Computed values

r2SCAN+rVV10 run on m-Hf0.5Zr0.5O2 (111) slab in vacuum (P21/c, 5 cation layers), hafnium planes alternating with zirconium planes, each surface having 2 oxygen atom(s) per 49 Å² cell replaced with 2 fluorine atoms apiece (remark: not checked against measurements) finished: mean M–(μ_4-O) bond distance on the face with the lower vacuum energy level = 2.19 angstrom, average Bader charge Q_B of oxygen with 4 neighbouring cations at the face where the vacuum level is lower = -1.35 e
r2SCAN+rVV10 run on m-ZrO2 (-111) slab in vacuum (P21/c, 5 cation layers), double-sided NH3 adsorption, 3 per side per 44 Å² cell (remark: not checked against measurements) finished: mean bond distance from surface O to its 4 nearest-neighbor cations = 2.19 angstrom, average Bader charge of 4-fold coordinated surface O = -1.36 e, ⟨d_M–OH⟩ for 1-coordinate surface OH = 2.15 angstrom, net Bader charge averaged over surface OH units each bonded to 1 metal ion = -0.73 e
r2SCAN+rVV10 run on substrate-free HfO2 film with a thickness of 5 cation layers, cut parallel to the (111) plane of the polar Pca21 crystal, polarization along c, NH3 adsorbed on both sides, 3 per side per 45 Å² surface cell (remark: not checked against measurements) finished: average M–O_4c bond length on the negative polar face = 2.18 angstrom, average net Bader charge of O with 4 cation neighbors at the P− surface = -1.34 e
r2SCAN+rVV10 run on unsupported ultrathin film of alpha-phase Al2O3 (corundum, R-3c) consisting of 6 cation layers parallel to (11-20), indices for (a, b, c) = (4.8, 4.8, 13.0) Å, 1 NH3(ads) per 36 Å² on each side (remark: not checked against measurements) finished: mean bond distance from surface O to its 4 nearest-neighbor cations = 1.96 angstrom, average Bader charge of 4-fold coordinated surface O = -1.68 e